First-principles data

At the r2SCAN+rVV10 level, a neutral Ni-on-Fe antisite defect (NiFe) in orthorhombic Fe2Pt3Ni3 intermetallic (No. 47) (32-atom cell, from the pure elements) (remark: doubtful: it includes the strain energy of another functional's geometry) shows a formation enthalpy of 0.72 eV. At the SevenNet-0 (machine-learned potential) level, a neutral N vacancy (next to 4 In and 2 Sc) in Sc2In2GaN5 (Immm) (30-atom cell, from the pure elements) shows a formation enthalpy of 1.90 eV. At the r2SCAN+SOC level, a neutral La vacancy (next to 18 Pt) in LaPt4Ni (P-31m) (36-atom cell, from the pure elements) (remark: doubtful: it includes the strain energy of another functional's geometry) shows a formation enthalpy of 6.04 eV. According to PET-MAD-S 1.6 (machine-learned potential), a neutral Zr vacancy in SnZr2MoS8 (C2/m) (24-atom cell, from the pure elements) has a formation enthalpy of 7.15 eV. According to HSE06 hybrid DFT, a neutral Sn-on-In antisite defect (SnIn) in tetragonal Zr2InSn intermetallic (No. 123) (32-atom cell, from the pure elements) (remark: doubtful: it includes the strain energy of another functional's geometry) has a formation enthalpy of -0.03 eV. At the HSE06 hybrid DFT level, a neutral Li interstitial defect (Li_i) in trigonal CdZn2S2Te (No. 156) (24-atom cell, from the pure elements) (remark: doubtful: it includes the strain energy of another functional's geometry) shows a formation enthalpy of 0.53 eV. At the r2SCAN+SOC level, a neutral La vacancy in LaScPd6 (P4/mmm) (32-atom cell, from the pure elements) shows a formation enthalpy of 4.78 eV. At the DFT-LDA level, a neutral vacant Mo site (VMo) (site 4 of 4) in tetragonal TiMo7 intermetallic (No. 123) (32-atom cell, Ti-rich) (remark: doubtful: it includes the strain energy of another functional's geometry) shows a formation enthalpy of 3.76 eV. At the r2SCAN meta-GGA level, a neutral vacant Cu site (VCu) in cubic lanthanum iron copper oxide (LaFe4Cu3O12) (No. 204) (40-atom cell, from the pure elements) (remark: doubtful) shows a formation enthalpy of 2.79 eV. At the r2SCAN meta-GGA level, a neutral B interstitial defect (B_i) in monoclinic molybdenum vanadium selenide (MoV3Se8) (No. 6) (24-atom cell, from the pure elements) (remark: doubtful: it includes the strain energy of another functional's geometry) shows a formation enthalpy of 1.18 eV. According to HSE06 hybrid DFT, a neutral vacant Al site (VAl) (next to 6 Al, 4 Rh and 4 Ru) in tetragonal RuRh2NiAl4 intermetallic (No. 99) (32-atom cell, from the pure elements) (remark: doubtful: it includes the strain energy of another functional's geometry) has a formation enthalpy of 4.68 eV. At the DFT (PBEsol) level, a neutral vacant Cu site (VCu) (site 5 of 5) in tetragonal Cu14ZnIn intermetallic (No. 123) (32-atom cell, from the pure elements) shows a formation enthalpy of 1.02 eV.